When SrFe2O3Cl2 (Immm, #71) is calculated with r2SCAN+U, the largest atomic moment is 3.71 μB, the magnetisation is 0.00 T and the lead of parallel spins over the best other order is -224 meV per magnetic atom. When Ti3Co2H10 (I4/mmm, #139) is calculated with r2SCAN meta-GGA, the largest atomic moment is 1.15 μB, the magnetisation is 0.00 T, the size of the spin polarisation at Fermi level is 0.0 % and the lead of parallel spins over the best other order is -31 meV per magnetic atom.